Computed values

formula  symmetry  case  functional  remark  result
amorphous SiO2 with 4.1 OH per nm²  -  reaction [C5H9O2]* + Ru(EtCp)2 → EtCp* + [C5H9O2]Ru(EtCp) (Ru(EtCp)2 = bis(ethylcyclopentadienyl)ruthenium) at a full inhibitor layer of pivalic acid (bound by tBuCOOH + OH* → C5H9O2* + H2O; 2.8 per nm²), 1.45 nm² cell, gas at 10 Pa  transition-state theory on rev-vdW-DF2//r2SCAN+rVV10  not checked against measurements; from a constrained structure, not a true saddle; one patch of a glass that a learned potential made; the final products' energy is unknown; the slab has a lower form; with estimated vibrations  log10 of the net rate per site in s⁻¹, ignoring competing reactions (150 °C) -52.9; log10 of the net rate per site in s⁻¹, ignoring competing reactions (250 °C) -43.4; log10 of the net rate per site in s⁻¹, ignoring competing reactions (350 °C) -37.0
a-Si₃N₄ with 4.3 NH₂/nm² and 4.3 NH/nm²  -  reaction N-H* + Hf(MeCp)2Me(OMe) → N-Hf(MeCp)2Me* + MeOH (Hf(MeCp)2Me(OMe) = methoxo(methyl)bis(methylcyclopentadienyl)hafnium) at a full inhibitor layer of acetylacetone (enol) (bound by Hacac + NH2* → C5H7O2* + NH3; 3.4 per nm²), 1.16 nm² cell, gas at 10 Pa  transition-state theory on ωB97M-V//r2SCAN+rVV10  not checked against measurements; from a constrained structure, not a true saddle; its edge-sharing tetrahedra may be unusually reactive; one patch of a glass that a learned potential made; the final products' energy is unknown; the slab has a lower form; with estimated vibrations  log10 of the net rate per site in s⁻¹, ignoring competing reactions (150 °C) -96.2; log10 of the net rate per site in s⁻¹, ignoring competing reactions (250 °C) -78.8; log10 of the net rate per site in s⁻¹, ignoring competing reactions (350 °C) -66.9
lutetium-doped wurtzite GaN (16.7% of cation sites)  -  (0001) film at +3% biaxial strain, one quasi-random Ga40Lu8N48 cell, uniform polarization reversal through the layered hexagonal structure  r²SCAN  the same calculation in r2SCAN+rVV10 missed its lab check; real films switch at far lower fields  intrinsic coercive field from the path's steepest slope (forward) 27.1 MV/cm; intrinsic coercive field from the path's steepest slope (backward) 27.2 MV/cm
bare α-Al2O3(0001)  -  Ti atom (bonded to 4 Cl, and to 3 O of the surface) of intact adsorbed TiCl4, coverage 0.73 per nm²  PBEsol ΔSCF on r2SCAN+rVV10 geometries  not checked against measurements; partly dissociated, with a bond stretched by over 18%; less sure, as electrons probably drifted into a level that the hole pulls down; less sure for a transition metal in a compound  core-level Ti 2p3/2 binding-energy shift (relative to Ti bonded to 4 Cl in gaseous TiCl4) -1.57 eV
a shorted capacitor of tetragonal (P4mm) PbTiO3 (001) between Ir-ended IrAl(001) electrodes  -  16 cation planes thick, ending in TiO2 below and PbO above, CsCl-type IrAl strained to fit the film, abrupt single-domain model  RPBE on r2SCAN+rVV10 geometries  not checked against measurements; the electrode is strained by up to 8.3%; carriers spilled into the film in r2SCAN+rVV10, so barriers and fields reflect a pinned band edge, not the interface; such voltages were far off in lab checks, mostly with the wrong sign  built-in voltage (top electron barrier minus bottom, at zero displacement field) 0.42 V
COS adsorbed on Ru(0001)-(2×2)-O with 0.25 ML O in hcp hollows  -  coverage 0.99 per nm², intact  r2SCAN+rVV10  partly dissociated, with a bond stretched by over 18%; at best metastable, as a reacted form is lower in r2SCAN+rVV10  shortest bond from adsorbate C to surface Ru 2.02 Å; shortest bond from adsorbate S to surface Ru 2.36 Å; shortest bond from adsorbate O to surface Ru 2.26 Å; largest change in S-C bond length on adsorption 0.286 Å; largest change in C-O bond length on adsorption 0.090 Å
bare Co(0001) slab  -  F atom (bonded to 3 Co of the surface; one of 3 alike) of reacted ClF3 (split into Cl (on Co) and 3 × F (on Co)), coverage 1.19 per nm²  r2SCAN ΔSCF on r2SCAN+rVV10 geometries  not checked against measurements; other products may be lower  core-level F 1s binding-energy shift (relative to F bonded to Cl in gaseous ClF3, the mean over its unlike such atoms, after adding the adsorbate-free surface's work function) -4.43 eV; initial-state part of the F 1s shift (relative to F bonded to Cl in gaseous ClF3, the mean over its unlike such atoms, after adding the adsorbate-free surface's work function) -1.27 eV; final-state (screening) part of the F 1s shift (relative to F bonded to Cl in gaseous ClF3, the mean over its unlike such atoms, after adding the adsorbate-free surface's work function) -3.16 eV
missing nitrogen atom near the interface of Al₀.₂₅Ga₀.₇₅N coherently grown on GaN(0001)  -  6.0 Å into the Al0.25Ga0.75N from interface 1, the Ga face, (0001), of GaN against Al0.25Ga0.75N, at a site bonded to 1 Al + 3 Ga  r²SCAN  one site in one model; one charge is only metastable; the same calculation in HSE06 missed its lab check  transition level above valence band of GaN (+1/0) 2.60 eV; transition level above valence band of GaN (0/-1) 2.86 eV
diamond cubic Si  Fd3̄m  C–N complex (C_{Si}–N_{Si}), charge -1  r²SCAN  such values missed their lab check; one k-point can split like atoms by about 0.3 eV; the frozen core may make Si's shifts 10 to 20% too large  initial-state Si 2p binding-energy shift from the perfect crystal (mean over 3 atoms 2.7 Å from the defect's centre) 0.58 eV; initial-state Si 2p binding-energy shift from the perfect crystal (mean over 3 atoms 2.8 Å from the defect's centre) -0.14 eV; initial-state Si 2p binding-energy shift from the perfect crystal (mean over 2 atoms 3.8 Å from the defect's centre) -0.13 eV; initial-state Si 2p binding-energy shift from the perfect crystal (mean over 3 atoms 4.8 Å from the defect's centre) -0.33 eV; initial-state Si 2p binding-energy shift from the perfect crystal (mean over 3 atoms 4.9 Å from the defect's centre) -0.49 eV; initial-state Si 2p binding-energy shift from the perfect crystal (mean over 2 atoms 5.6 Å from the defect's centre) -0.35 eV
the gas-phase dissociative ionization e⁻ + CF2CFCF2 → CF2CFCF + F⁺ + 2 e⁻  -  parent molecule: pentafluoroallyl radical  ωB97M-V//ωB97X-D3(BJ)  not checked against measurements  thermochemical threshold energy at 0 K 21.76 eV
F-covered W(110) at a coverage of 4.7 F atoms/nm², starting from the clean surface  -  reaction F(g) → F(surface), 0.85 nm² cell  rev-vdW-DF2//r2SCAN+rVV10  r2SCAN+rVV10 missed its lab check  mean reaction energy (from zero up to this coverage) -5.09 eV
a-Si₂N₂O  -  reaction Si-O + H2O → Si-OH + H-O of one molecule with one Si-O bond, at one 1.64 Å bond picked as typical, with the attacked Si bonded to 1 O and 3 N, and the leaving O to 2 Si at an angle of 128° to the bond, in the product  r2SCAN+rVV10  a learned potential made the glass; other bonds change too; the attacked bond doesn't fully break  Bader charge of the attacked Si 3.14 e; Bader charge of the leaving O -1.52 e; Bader charge of the molecule's O -1.54 e; Bader charge of the transferred H 0.65 e
HfRhSn  P6̄2m  r2SCAN structure  LAK  -  ballistic conductance per area (across the (0001) plane) 0.497 ×10¹⁵ S/m²; ballistic conductance per area (across the (10-10) plane) 0.0580 ×10¹⁵ S/m²; ballistic conductance per area (across the (11-20) plane) 0.0569 ×10¹⁵ S/m²; ballistic conductance per area (across the (10-11) plane) 0.432 ×10¹⁵ S/m²
polar o-HfO₂ with 6.25% of the cations replaced by Y and 1.56% of the O sites left vacant as compensation  -  (001) film at +3% biaxial strain, one quasi-random Hf30Y2O63 cell  r2SCAN+rVV10  -  volume per cation site 34.96 Å³; mean polar displacement of the anions from their fluorite sites 0.232 Å; mean in-plane stress (positive if tensile) 11.3 GPa
amorphous In-Ga-Zn oxide (In:Ga:Zn = 3:1:2)  -  Zn atom (neighbours O at 1.91, 1.99, 2.06 and 2.18 Å; nearest metal Zn at 2.67 Å; 2.04 Å from the defect) at an O vacancy (charge +2; the missing O was bonded to 1 In, 2 Ga and 1 Zn; nearest metals Zn at 2.0 Å, In at 2.1 Å, Ga at 2.2 Å, Ga at 2.3 Å and In at 3.7 Å)  HSE06 ΔSCF on r2SCAN geometries  not checked against measurements; a learned potential made the glass; includes a lasting rearrangement of the glass; without the cell's charged background, about 0.2 eV higher per unit of positive charge  core-level Zn 2p binding-energy shift (relative to its element's mean in the defect-free film) 0.40 eV
TiN  Fm-3m  free-standing 1.91 nm thick (100) film, 9 atomic layers  PBEsol on rescaled r2SCAN geometries  this method missed its lab check on elements' work functions  work function 2.99 eV